[r²SCAN+rVV10] P-3m1 hexagonal La2O3 (0001) film, free-standing, 6 cation layers, Miller indices refer to a 3.9 × 3.9 × 6.1 Å cell, 2×2 supercell, clean surfaces (remark: not checked against measurements): surface stress along the cell's 7.86 Å edge (positive if tensile) = 3.01 N/m, surface stress perpendicular to the cell's 7.86 Å edge (positive if tensile) = 3.00 N/m, magnitude of the shear surface stress along the cell's 7.86 Å edge = 0.01 N/m